Task: estimate the ωB97M-V//ωB97X-D3(BJ) result for the protonolysis reaction SiHCl₃(g) + HBr(g) → SiBrCl₃(g) + H₂(g).
Answer: Eckart tunnelling correction κ for the highest-energy TS at 100 °C 1.7, Eckart tunnelling correction κ for the highest-energy TS at 200 °C 1.4, Eckart tunnelling correction κ for the highest-energy TS at 300 °C 1.3 and Eckart tunnelling correction κ for the highest-energy TS at 400 °C 1.2

Task: estimate the ωB97M-V//ωB97X-D3(BJ) result for the reaction of Mo(N(CH₃)₂)4 with Si₂H₆ in the gas phase to give MoH(N(CH₃)₂)3 and CH₃N(CH₃)SiH₂SiH₃.
Answer: ratio of the Eckart tunneling-corrected to the uncorrected rate constant at 100 °C (highest TS, singlet pathway) 1, ratio of the Eckart tunneling-corrected to the uncorrected rate constant at 200 °C (highest TS, singlet pathway) 1, ratio of the Eckart tunneling-corrected to the uncorrected rate constant at 300 °C (highest TS, singlet pathway) 1 and ratio of the Eckart tunneling-corrected to the uncorrected rate constant at 400 °C (highest TS, singlet pathway) 1

Q: What does ωB97M-V//ωB97X-D3(BJ) give for the gas-phase insertion SiH(CH3)3 + SiF2 → CH3SiH(CH3)SiF2CH3?
A: The Eckart tunnelling correction κ for the highest-energy TS at 100 °C is 1.1, the Eckart tunnelling correction κ for the highest-energy TS at 200 °C is 1.1, the Eckart tunnelling correction κ for the highest-energy TS at 300 °C is 1 and the Eckart tunnelling correction κ for the highest-energy TS at 400 °C is 1.

Task: estimate the ωB97M-V//ωB97X-D3(BJ) result for the gas-phase reaction MoH2Cp2 + cyclo[CH2SiH2CH2SiH2] → MoH(CH2SiH2CH2SiH3)Cp2 (second reactant: a molecular model of a carbosilane ring of two Si; surface modeled: a low-k organosilicate).
Answer: Eckart tunnelling correction κ for the highest-energy TS at 100 °C 1.1, Eckart tunnelling correction κ for the highest-energy TS at 200 °C 1.1, Eckart tunnelling correction κ for the highest-energy TS at 300 °C 1 and Eckart tunnelling correction κ for the highest-energy TS at 400 °C 1

Q: What does ωB97M-V//ωB97X-D3(BJ) give for the gas-phase reaction Hf(MeCp)2(CH3)2 + Si(OH)(NH2)3 → Hf(OSi(NH2)3)(MeCp)2(CH3) + CH4 (second reactant: a molecular model of a silanol on nitride; surface modeled: silicon nitride)?
A: The Eckart tunnelling correction κ for the highest-energy TS at 100 °C is 1.2, the Eckart tunnelling correction κ for the highest-energy TS at 200 °C is 1.1, the Eckart tunnelling correction κ for the highest-energy TS at 300 °C is 1.1 and the Eckart tunnelling correction κ for the highest-energy TS at 400 °C is 1.1.

Task: estimate the ωB97M-V//ωB97X-D3(BJ) result for the gas-phase abstraction Rh(EtCp)(CO)2 + O → Rh(cyclo[C(CH2CH2)CHCHCHCH])(CO)2 + OH.
Answer: Eckart tunnelling correction κ for the highest-energy TS at 100 °C 1, Eckart tunnelling correction κ for the highest-energy TS at 200 °C 1, Eckart tunnelling correction κ for the highest-energy TS at 300 °C 1 and Eckart tunnelling correction κ for the highest-energy TS at 400 °C 1

Task: estimate the ωB97M-V//ωB97X-D3(BJ) result for the metathesis reaction Ti(CH₃)Cl₃ + SiCl₄ → TiCl₄ + SiCl₃CH₃ in the gas phase.
Answer: Eckart tunnelling correction κ for the highest-energy TS at 100 °C 1, Eckart tunnelling correction κ for the highest-energy TS at 200 °C 1, Eckart tunnelling correction κ for the highest-energy TS at 300 °C 1 and Eckart tunnelling correction κ for the highest-energy TS at 400 °C 1

Task: estimate the ωB97M-V//ωB97X-D3(BJ) result for the gas-phase reaction between RhCl₃ and SiHCl yielding the insertion product Rh(SiHCl₂)Cl₂.
Answer: Eckart tunnelling correction κ for the highest-energy TS at 100 °C 1, Eckart tunnelling correction κ for the highest-energy TS at 200 °C 1, Eckart tunnelling correction κ for the highest-energy TS at 300 °C 1 and Eckart tunnelling correction κ for the highest-energy TS at 400 °C 1

Q: What does ωB97M-V//ωB97X-D3(BJ) give for the protonolysis reaction SiF(OCH₃)₃(g) + HF(g) → SiF₂(OCH₃)₂(g) + CH₃OH(g)?
A: The Eckart tunnelling correction κ for the highest-energy TS at 100 °C is 1.2, the Eckart tunnelling correction κ for the highest-energy TS at 200 °C is 1.1, the Eckart tunnelling correction κ for the highest-energy TS at 300 °C is 1.1 and the Eckart tunnelling correction κ for the highest-energy TS at 400 °C is 1.1.

Q: What does ωB97M-V//ωB97X-D3(BJ) give for the protonolysis reaction TaF₅(g) + HBr(g) → TaBrF₄(g) + HF(g)?
A: The Eckart tunnelling correction κ for the highest-energy TS at 100 °C is 1, the Eckart tunnelling correction κ for the highest-energy TS at 200 °C is 1, the Eckart tunnelling correction κ for the highest-energy TS at 300 °C is 1 and the Eckart tunnelling correction κ for the highest-energy TS at 400 °C is 1.

Q: What does ωB97M-V//ωB97X-D3(BJ) give for the reaction of Pt(acac)2 with SiCl₄ in the gas phase to give Pt(acac)Cl and SiCl₃OC(CH₃)(CHC(CH₃)(O)) (acac: acetylacetonate)?
A: The Eckart tunnelling correction κ for the highest-energy TS at 100 °C is 1, the Eckart tunnelling correction κ for the highest-energy TS at 200 °C is 1, the Eckart tunnelling correction κ for the highest-energy TS at 300 °C is 1 and the Eckart tunnelling correction κ for the highest-energy TS at 400 °C is 1.

Q: What does ωB97M-V//ωB97X-D3(BJ) give for the metathesis reaction SiHCl₃ + GeH₄ → SiH₂Cl₂ + GeH₃Cl in the gas phase?
A: The Eckart tunnelling correction κ for the highest-energy TS at 100 °C is 1.1, the Eckart tunnelling correction κ for the highest-energy TS at 200 °C is 1, the Eckart tunnelling correction κ for the highest-energy TS at 300 °C is 1 and the Eckart tunnelling correction κ for the highest-energy TS at 400 °C is 1.

Q: What does ωB97M-V//ωB97X-D3(BJ) give for the reaction of Co(acac)2 with SiH₂I₂ in the gas phase to give Co(acac)I and SiH₂IOC(CH₃)(CHC(CH₃)(O)) (acac: acetylacetonate)?
A: The Eckart tunnelling correction κ for the highest-energy TS at 100 °C is 1, the Eckart tunnelling correction κ for the highest-energy TS at 200 °C is 1, the Eckart tunnelling correction κ for the highest-energy TS at 300 °C is 1 and the Eckart tunnelling correction κ for the highest-energy TS at 400 °C is 1.

Q: What does ωB97M-V//ωB97X-D3(BJ) give for the gas-phase protolysis Rh(CH3O)2F4 + CH3OH → Rh(CH3O)3F3 + HF?
A: The Eckart tunnelling correction κ for the highest-energy TS at 100 °C is 1, the Eckart tunnelling correction κ for the highest-energy TS at 200 °C is 1, the Eckart tunnelling correction κ for the highest-energy TS at 300 °C is 1 and the Eckart tunnelling correction κ for the highest-energy TS at 400 °C is 1.

Task: estimate the ωB97M-V//ωB97X-D3(BJ) result for the protonolysis reaction RhF₆(g) + CH₃CH₂OH(g) → Rh(CH₃CH₂O)F₅(g) + HF(g).
Answer: highest-TS Eckart tunneling factor at 100 °C (quartet path) 1, highest-TS Eckart tunneling factor at 200 °C (quartet path) 1, highest-TS Eckart tunneling factor at 300 °C (quartet path) 1 and highest-TS Eckart tunneling factor at 400 °C (quartet path) 1

Q: What does ωB97M-V//ωB97X-D3(BJ) give for the protonolysis reaction WO₂Cl₂(g) + HBr(g) → WO₂BrCl(g) + HCl(g)?
A: The Eckart tunnelling correction κ for the highest-energy TS at 100 °C is 1.2, the Eckart tunnelling correction κ for the highest-energy TS at 200 °C is 1.1, the Eckart tunnelling correction κ for the highest-energy TS at 300 °C is 1.1 and the Eckart tunnelling correction κ for the highest-energy TS at 400 °C is 1.1.

Task: estimate the ωB97M-V//ωB97X-D3(BJ) result for NbCl₅ + CH₃C(O)OH → Nb(CH₃C(O)O)Cl₄ + HCl (protonolysis, gas phase).
Answer: Eckart tunnelling correction κ for the highest-energy TS at 100 °C 1, Eckart tunnelling correction κ for the highest-energy TS at 200 °C 1, Eckart tunnelling correction κ for the highest-energy TS at 300 °C 1 and Eckart tunnelling correction κ for the highest-energy TS at 400 °C 1

Q: What does ωB97M-V//ωB97X-D3(BJ) give for the metathesis reaction Ta(CH₃O)₅ + SiH₂Cl₂ → Ta(CH₃O)₄Cl + SiH₂ClOCH₃ in the gas phase?
A: The Eckart tunnelling correction κ for the highest-energy TS at 100 °C is 1, the Eckart tunnelling correction κ for the highest-energy TS at 200 °C is 1, the Eckart tunnelling correction κ for the highest-energy TS at 300 °C is 1 and the Eckart tunnelling correction κ for the highest-energy TS at 400 °C is 1.

Q: What does ωB97M-V//ωB97X-D3(BJ) give for the gas-phase abstraction Rh(EtCp)(cod) + CH3 → Rh(cyclo[CH2CH2CHCHCH2CHCHCH])(EtCp) + CH4 (cod: 1,5-cyclooctadiene)?
A: The Eckart tunnelling correction κ for the highest-energy TS at 100 °C is 5.5, the Eckart tunnelling correction κ for the highest-energy TS at 200 °C is 2.8, the Eckart tunnelling correction κ for the highest-energy TS at 300 °C is 2 and the Eckart tunnelling correction κ for the highest-energy TS at 400 °C is 1.6.

Task: estimate the ωB97M-V//ωB97X-D3(BJ) result for the reaction of Co(acac)2 with SiH₂Cl₂ in the gas phase to give Co(acac)Cl and SiH₂ClOC(CH₃)(CHC(CH₃)(O)) (acac: acetylacetonate).
Answer: Eckart tunnelling correction κ for the highest-energy TS at 100 °C 1, Eckart tunnelling correction κ for the highest-energy TS at 200 °C 1, Eckart tunnelling correction κ for the highest-energy TS at 300 °C 1 and Eckart tunnelling correction κ for the highest-energy TS at 400 °C 1

Q: What does ωB97M-V//ωB97X-D3(BJ) give for the gas-phase oxidative addition Rh(C₂H₄)₂(acac) + GeH₄ → RhH(C₂H₄)₂(GeH₃)(acac) (acac: acetylacetonate)?
A: The Eckart tunnelling correction κ for the highest-energy TS at 100 °C is 1, the Eckart tunnelling correction κ for the highest-energy TS at 200 °C is 1, the Eckart tunnelling correction κ for the highest-energy TS at 300 °C is 1 and the Eckart tunnelling correction κ for the highest-energy TS at 400 °C is 1.

Task: estimate the ωB97M-V//ωB97X-D3(BJ) result for the gas-phase protolysis Ir(acac)(cod) + (CH3)2NNH2 → Ir(CH3N(CH3)NH)(cod) + Hacac (Hacac: acetylacetone (enol), acac: acetylacetonate, cod: 1,5-cyclooctadiene).
Answer: Eckart tunnelling correction κ for the highest-energy TS at 100 °C 1, Eckart tunnelling correction κ for the highest-energy TS at 200 °C 1, Eckart tunnelling correction κ for the highest-energy TS at 300 °C 1 and Eckart tunnelling correction κ for the highest-energy TS at 400 °C 1

Q: What does ωB97M-V//ωB97X-D3(BJ) give for the gas-phase ligand exchange Hf(N(CH3)2)3Cp + Si2H6 → HfH(N(CH3)2)2Cp + CH3N(CH3)SiH2SiH3?
A: The Eckart tunnelling correction κ for the highest-energy TS at 100 °C is 1, the Eckart tunnelling correction κ for the highest-energy TS at 200 °C is 1, the Eckart tunnelling correction κ for the highest-energy TS at 300 °C is 1 and the Eckart tunnelling correction κ for the highest-energy TS at 400 °C is 1.

Task: estimate the ωB97M-V//ωB97X-D3(BJ) result for the gas-phase ligand exchange Ti(CH3)2Cp2 + SiH3N(CH3)2 → Ti(N(CH3)2)(CH3)Cp2 + SiH3CH3.
Answer: Eckart tunnelling correction κ for the highest-energy TS at 100 °C 1, Eckart tunnelling correction κ for the highest-energy TS at 200 °C 1, Eckart tunnelling correction κ for the highest-energy TS at 300 °C 1 and Eckart tunnelling correction κ for the highest-energy TS at 400 °C 1